Calculated properties

Ga7AlAs8 (F-43m), Re on Al's site, an ordered alloy
functional: G0W0@r²SCAN + r²SCAN relaxation energies
remark: spin-orbit coupling matters here, and is left out; less sure for a partly filled d or f shell; not converged with the cell's size; not checked against measurements
trap level E$_{t}$ − E$_{v}$ (+/0): 0.39 eV

HZO (Cmmm, orthorhombic), Ca atom occupying a Zr lattice site (Ca$_{\mathrm{Zr}}$)
functional: DD-RSH-CAM
trap level E$_{t}$ − E$_{v}$ (2+/+): 0.86 eV
trap depth E$_{c}$ − E$_{t}$ (2+/+): 5.66 eV
trap level E$_{t}$ − E$_{v}$ (+/−): 1.36 eV
trap depth E$_{c}$ − E$_{t}$ (+/−): 5.16 eV
trap level E$_{t}$ − E$_{v}$ (−/2−): 1.64 eV
trap depth E$_{c}$ − E$_{t}$ (−/2−): 4.88 eV

Ni/2H-MoS$_{2}$ (adatom on a free-standing monolayer, ε$_{xx}$ = ε$_{yy}$ = +2%)
functional: rev-vdW-DF2
remark: such values missed their lab check
trap level E$_{t}$ − E$_{v}$ (+/0): -0.22 eV
donor ionization energy (+/0): 1.53 eV
(+1/0) charge transition level relative to the vacuum level: -6.28 eV

Ge$_{4}$SeS$_{3}$ (P$\bar{1}$, triclinic), Ni interstitial defect (Ni$_{\mathrm{i}}$), chemically ordered alloy
functional: r²SCAN+rVV10 with HSE06 band edges
remark: a lower state may be missing; less sure for a partly filled d or f shell; a charge may not be stable
trap level E$_{t}$ − E$_{v}$ (2+/+): 0.21 eV
trap depth E$_{c}$ − E$_{t}$ (2+/+): 1.40 eV
trap level E$_{t}$ − E$_{v}$ (0/2−): 1.35 eV
trap depth E$_{c}$ − E$_{t}$ (0/2−): 0.27 eV

sapphire (alumina), H–Ga defect pair (H$_{\mathrm{i}}$–Ga$_{\mathrm{Al}}$), total magnetic moment 0 μB for q = +1 and 1 μB for q = 0, metastable configuration at q = +1
functional: DD-r²SCAN
remark: one charge is never the lowest (negative U)
trap level E$_{t}$ − E$_{v}$ (+/0): 7.02 eV
donor ionization energy (+/0): 3.12 eV

cubic Y2O3 (Ia-3), Ca on Y's site next to F on O's site, in its lowest form at each charge
functional: HSE06
remark: not checked against measurements
acceptor ionization energy (0/−): 5.41 eV
pressure derivative of the (0/-1) level position above the valence-band maximum: 17 meV/GPa
d(E$_{C}$ − E$_{T}$)/dp, 0/-1 level: 12 meV/GPa

low quartz (silica), C–As defect pair (C$_{\mathrm{O}}$–As$_{\mathrm{Si}}$), total magnetic moment 1 μB for q = +2 and 0 μB for q = +1
functional: HISS
remark: it has rearranged away from the named sites; the same atoms are lower as another defect; this method missed its lab check
trap level E$_{t}$ − E$_{v}$ (2+/+): 1.49 eV
trap depth E$_{c}$ − E$_{t}$ (2+/+): 7.48 eV

monoclinic zirconia (P2$_{1}$/c, monoclinic), Mo interstitial defect (Mo$_{\mathrm{i}}$)
functional: DD-RSH-CAM
remark: a lower state may be missing; less sure for a partly filled d or f shell; a charge may not be stable; this method missed its lab check
acceptor ionization energy (0/−): 5.80 eV
trap depth E$_{c}$ − E$_{t}$ (0/−): 0.53 eV
trap level E$_{t}$ − E$_{v}$ (−/2−): 5.89 eV
trap depth E$_{c}$ − E$_{t}$ (−/2−): 0.44 eV

beta-gallium oxide, vacancy–F defect pair (V$_{\mathrm{Ga}}$–F$_{\mathrm{O}}$), CN(Ga site) = 4 O at 1.84 Å on average, CN(O site) = 3 Ga at 1.91 Å on average, total moment 3 μ_B in the +1 charge state and 2 μ_B in the 0 charge state, using the metastable structure of the +1 charge state
functional: HISS
remark: this method missed its lab check
trap level E$_{t}$ − E$_{v}$ (+/0): 1.10 eV
donor ionization energy (+/0): 4.29 eV

zinc-blende cadmium telluride (F$\bar{4}$3m, cubic), Li interstitial defect (Li$_{\mathrm{i}}$)
functional: HSE06 + a hydrogenic model with r²SCAN's band mass
remark: a lower state may be missing; spin-orbit coupling matters here, and is left out; this method missed its lab check
trap level E$_{t}$ − E$_{v}$ (+/0): 1.56 eV
donor ionization energy (+/0): 0.01 eV
observed: CdTe (F-43m): defect level below the conduction band 13.9 meV (for Li, donor, interstitial)

wurtzite aluminum nitride, vacancy–Ca defect pair (V$_{\mathrm{N}}$–Ca$_{\mathrm{Al}}$), total magnetic moment 0 μB for q = 0 and 1 μB for q = -1
functional: HSE06
acceptor ionization energy (0/−): 4.60 eV
trap depth E$_{c}$ − E$_{t}$ (0/−): 0.99 eV

monoclinic HfO2 (P21/c), Lu on Hf's site next to a vacancy of O, in its lowest form at each charge
functional: HSE06
remark: its two charges lie on unlike sites or axes; not checked against measurements
acceptor ionization energy (0/−): 4.52 eV
pressure derivative of the (0/-1) level position above the valence-band maximum: 8 meV/GPa
d(E$_{C}$ − E$_{T}$)/dp, 0/-1 level: -7 meV/GPa

silicon-I, Zn–As defect pair (Zn$_{\mathrm{Si}}$–As$_{\mathrm{Si}}$), total magnetic moment 1 μB for q = 0 and 0 μB for q = -1
functional: r2SCAN
remark: less sure for a partly filled level; depends on the cell's size; this method missed its lab check
acceptor ionization energy (0/−): 0.18 eV
trap depth E$_{c}$ − E$_{t}$ (0/−): 0.59 eV

rutile GeO2 (P42/mnm), Ga on Ge's site next to Ga on Ge's site, in its lowest form at each charge
functional: HSEsol
remark: the pair may not be bound; not checked against measurements
trap level E$_{t}$ − E$_{v}$ (−/2−): 0.72 eV
pressure derivative of the (-1/-2) level position above the valence-band maximum: 3 meV/GPa
d(E$_{C}$ − E$_{T}$)/dp, -1/-2 level: 49 meV/GPa

ζ-niobium pentoxide, W interstitial defect (W$_{\mathrm{i}}$)
functional: r²SCAN with HSE06 band edges
remark: a lower state may be missing; spin-orbit coupling matters here, and is left out; less sure for a partly filled d or f shell; the host's gap is unsure
trap level E$_{t}$ − E$_{v}$ (2+/0): 3.38 eV
trap depth E$_{c}$ − E$_{t}$ (2+/0): 0.68 eV

4H-silicon carbide (P6$_{3}$mc, hexagonal), Cl–C defect pair (Cl$_{\mathrm{C}}$–C$_{\mathrm{Si}}$), most stable configuration of each charge state
functional: DD-r²SCAN
remark: its two charges lie on unlike sites or axes; not checked against measurements
trap level E$_{t}$ − E$_{v}$ (2+/+): 2.18 eV
pressure derivative of the (+2/+1) level position above the valence-band maximum: -4 meV/GPa
d(E$_{C}$ − E$_{T}$)/dp, +2/+1 level: 7 meV/GPa